At the PBE+U level, low-temperature 4H-strontium manganese trioxide shows a magnetic moment of 0.00 μB/atom.